WP3O9 (space group Cc) by r²SCAN+U shifted to the HSE06 gap => refractive index for 589 nm light polarised parallel to the b-axis 1.68, index of refraction at 589 nm for light polarized 58° from the c-axis 1.69, 589 nm refractive index along an indicatrix axis inclined at 21° to a 1.70
CmTiO3Cl (space group C2/m) by r²SCAN shifted to the HSE06 gap => refractive index for 589 nm light polarised parallel to the b-axis 2.09, index of refraction at 589 nm for light polarized 44° from the c-axis 2.09, 589 nm refractive index along an indicatrix axis inclined at 27° to a 2.13
N2O4 (space group P21/c) by r²SCAN+rVV10 shifted to the HSE06 gap => refractive index at 589 nm for light polarized nearly perpendicular to the ab plane 1.64, refractive index for 589 nm light polarised parallel to the b-axis 1.88, 589 nm refractive index along an indicatrix axis inclined at 5° to a 1.96
SmFeGe2O7 (space group P21/c) by r²SCAN+U shifted to the HSE06 gap => 589 nm refractive index along an indicatrix axis inclined at 48° to a 1.89, index of refraction at 589 nm for light polarized 20° from the c-axis 1.93, refractive index for 589 nm light polarised parallel to the b-axis 2.00
K2MgThTe4 (space group P2/m) by r²SCAN+rVV10 shifted to the HSE06 gap => index of refraction at 589 nm for light polarized perpendicular to the ab-plane 2.61, refractive index along the a axis at 589 nm 2.94, refractive index for 589 nm light polarised parallel to the b-axis 2.95
C7H6N4O2 (space group P21/c) by r²SCAN+rVV10 shifted to the HSE06 gap => 589 nm refractive index along an indicatrix axis inclined at 42° to a 1.76, refractive index for 589 nm light polarised parallel to the b-axis 1.86, index of refraction at 589 nm for light polarized 44° from the c-axis 2.11
KNaPuSe3 (space group P21/m) by r²SCAN+rVV10 shifted to the HSE06 gap => refractive index for 589 nm light polarised parallel to the b-axis 1.74, index of refraction at 589 nm for light polarized 13° from the c-axis 2.19, 589 nm refractive index along an indicatrix axis inclined at 11° to a 2.39
BaIrV2O8 (space group P-3) by r²SCAN shifted to the HSE06 gap => no(589 nm) 2.28, nc(589 nm) 2.49
RbNa2TlI4 (space group P2/m) by r²SCAN+rVV10 shifted to the HSE06 gap => 589 nm refractive index along an indicatrix axis inclined at 3° to a 2.01, refractive index for 589 nm light polarised parallel to the b-axis 2.01, refractive index at 589 nm for light polarized nearly perpendicular to the ab plane 2.07
InSnBr2F (space group P21/m) by r²SCAN+rVV10 shifted to the HSE06 gap => refractive index at 589 nm for light polarized nearly perpendicular to the ab plane 2.27, 589 nm refractive index along an indicatrix axis inclined at 8° to a 2.60, refractive index for 589 nm light polarised parallel to the b-axis 2.72
La2YTaO7 (space group Cmcm) by r²SCAN shifted to the HSE06 gap => refractive index along the a axis at 589 nm 2.08, refractive index for 589 nm light polarised parallel to the b-axis 2.08, nc(589 nm) 2.05
Gd2MoO6 (space group I41/acd) by r²SCAN shifted to the HSE06 gap => no(589 nm) 2.18, nc(589 nm) 2.27
Cs2Mn(SO4)F3 (space group P21/c) by r²SCAN+U shifted to the HSE06 gap => 589 nm refractive index along an indicatrix axis inclined at 32° to a 1.55, refractive index for 589 nm light polarised parallel to the b-axis 1.60, index of refraction at 589 nm for light polarized 35° from the c-axis 1.61
NH4HCO2 (space group Pc) by r²SCAN+rVV10 shifted to the HSE06 gap => 589 nm refractive index along an indicatrix axis inclined at 20° to a 1.42, refractive index for 589 nm light polarised parallel to the b-axis 1.56, index of refraction at 589 nm for light polarized 19° from the c-axis 1.59
MgZn4S5 (space group P3m1) by r²SCAN shifted to the HSE06 gap => no(589 nm) 2.29, nc(589 nm) 2.30
Rb3La3PuS8 (space group R-3m) by r²SCAN+rVV10 shifted to the HSE06 gap => no(589 nm) 2.36, nc(589 nm) 2.06
KBa2USe5 (space group Immm) by r²SCAN+rVV10 shifted to the HSE06 gap => refractive index along the a axis at 589 nm 2.86, refractive index for 589 nm light polarised parallel to the b-axis 2.86, nc(589 nm) 2.87
Cu3TaSe2S2 (space group Cmm2) by r²SCAN shifted to the HSE06 gap => refractive index along the a axis at 589 nm 2.78, refractive index for 589 nm light polarised parallel to the b-axis 2.71, nc(589 nm) 2.73
Ba2PaOsO8 (space group P-1) by r²SCAN shifted to the HSE06 gap => principal refractive index at 589 nm (35° from b) 2.04, 589 nm refractive index along an indicatrix axis inclined at 54° to a 2.29, nc(589 nm) 5.38
Sn2TeSe (space group Pmc21) by r²SCAN+rVV10 shifted to the HSE06 gap => refractive index along the a axis at 589 nm 6.03, refractive index for 589 nm light polarised parallel to the b-axis 6.25, nc(589 nm) 5.04
Rb2In3 (space group I4/mmm) by r²SCAN shifted to the HSE06 gap => no(589 nm) 3.76, nc(589 nm) 3.78
Na2BaNpBr8 (space group P2/m) by r²SCAN+rVV10 shifted to the HSE06 gap => refractive index for 589 nm light polarised parallel to the b-axis 1.88, index of refraction at 589 nm for light polarized 38° from the c-axis 1.88, 589 nm refractive index along an indicatrix axis inclined at 39° to a 1.91
Cd5SeS4 (space group R3m) by r²SCAN+rVV10 shifted to the HSE06 gap => no(589 nm) 2.54, nc(589 nm) 2.62
In2GaF5 (space group P4/mmm) by r²SCAN shifted to the HSE06 gap => no(589 nm) 1.84, nc(589 nm) 1.87
LiAgSnBr4 (space group Imma) by r²SCAN+rVV10 shifted to the HSE06 gap => refractive index along the a axis at 589 nm 2.21, refractive index for 589 nm light polarised parallel to the b-axis 2.21, nc(589 nm) 2.22
MgAlF5 (space group P212121) by r²SCAN shifted to the HSE06 gap => refractive index along the a axis at 589 nm 1.38, refractive index for 589 nm light polarised parallel to the b-axis 1.39, nc(589 nm) 1.39
CaAs2O6 (space group P-31m) by r²SCAN shifted to the HSE06 gap => no(589 nm) 1.85, nc(589 nm) 1.79; vs measured: refractive index 1.635 (at 589 nm, greatest principal value), refractive index 1.629 (at 589 nm, least principal value)
Sr3In2P4 (space group C2/c) by r²SCAN+rVV10 shifted to the HSE06 gap => index of refraction at 589 nm for light polarized 42° from the c-axis 3.18, 589 nm refractive index along an indicatrix axis inclined at 40° to a 3.36, refractive index for 589 nm light polarised parallel to the b-axis 3.48
Cs2AuBrF8 (space group Immm) by r²SCAN shifted to the HSE06 gap => refractive index along the a axis at 589 nm 1.47, refractive index for 589 nm light polarised parallel to the b-axis 1.74, nc(589 nm) 1.75
C10H7N3S2 (space group P21/m) by r²SCAN+rVV10 shifted to the HSE06 gap => refractive index for 589 nm light polarised parallel to the b-axis 1.75, index of refraction at 589 nm for light polarized 39° from the c-axis 1.84, 589 nm refractive index along an indicatrix axis inclined at 47° to a 2.19
Ba3LaInSe6 (space group R-3c) by r²SCAN+rVV10 shifted to the HSE06 gap => no(589 nm) 2.67, nc(589 nm) 2.77
FrBa2Nb3O10 (space group P4/mmm) by r²SCAN shifted to the HSE06 gap => no(589 nm) 2.14, nc(589 nm) 2.16